DFT results

Within AM05, orthorhombic nickel monogermanide (Pnma) (+0.8% biaxial strain parallel to (010)) is found to have a calculated bandgap energy of 0.0 eV.
Within HSE06 hybrid DFT, monoclinic Ag2HgSiS2Se2 (C2) is found to have a lowest zone-center optical phonon frequency (negative if imaginary) of 27.29 1/cm.
Within PBEsol+U, rhombohedral caesium hexafluoroosmate(V) (R-3m) (remark: without LO-TO splitting) is found to have a highest Γ-point phonon frequency of 672 1/cm.
Within GGA-PBEsol, BaLaCu2Sb2 (P-3m1) is found to have an electron-phonon resistivity at 300 K of 94 uOhm cm.
Within GGA-PBEsol, cubic barium aluminum tantalate (Fm-3m) is found to have a calculated minimum direct energy gap of 3.654 eV.
Within PET-OMat-S+D3(BJ) (machine-learned potential), monoclinic Ag2ZnSiSe2S2 (Pc) is found to have a Hill shear modulus of 17.63 GPa, an isotropic Young's modulus in the Voigt–Reuss–Hill (VRH) scheme of 48.33 GPa, an ω_max(Γ) of the simulation cell of 496.5 1/cm, a mixing enthalpy with respect to Pmn21 Ag2ZnSiS4 and Pmn21 Ag2ZnSiSe4 of 1.781 meV/atom, a ν_H of 0.371 and a longitudinal wave speed c_L in a polycrystal of 4.138 km s⁻¹.
Within GGA-PBEsol, monoclinic Be2CdSe3 (Cc) is found to have a shear sound speed (polycrystalline) of 2.604 km s⁻¹ and a Θ_D (elastic) of 318.4 K.
Within HSE06 hybrid DFT, tetragonal ordered Hf0.5Zr0.5TaGe (I4mm) is found to have an electronic DOS in a window of about ±0.2 eV centered on the Fermi energy of 0.329 states/eV per atom.
monoclinic Co2Fe3 (C2/m) (+2.4% biaxial strain parallel to (001)) was studied in GGA-PBEsol (remark: without LO-TO splitting), where its highest Γ-point phonon frequency equals 278 1/cm.
Y3Al4Ge2 (P-62m) was studied in AM05, where its electronic DOS in a window of about ±0.2 eV centered on the Fermi energy equals 0.431 states/eV per atom.
Within HSE06 hybrid DFT, Ce2NBi (P4/nmm) is found to have a calculated bandgap energy of 0.0 eV.
triclinic PdSe6Br2 (P-1) was studied in rVV10, where its atomic volume equals 27 Å^3/atom.
Within r2SCAN meta-GGA, tetragonal Ba2GaNbO6 (I4/mmm) (in the Sr2GaNbO6 lattice) is found to have a calculated minimum direct energy gap of 3.949 eV.
Within GGA-PBEsol, rhombohedral TlPbTeBr (R3m) is found to have a K_0 of 28 GPa.
Within HISS, tetragonal Mn4Co3Ni (P4/mmm) is found to have a net magnetization of 2.9 μB/atom.
monoclinic lithium platinate (C2/m) was studied in SevenNet-l3i5 (machine-learned potential), where its lowest zone-center optical phonon frequency (negative if imaginary) equals 127.8 1/cm.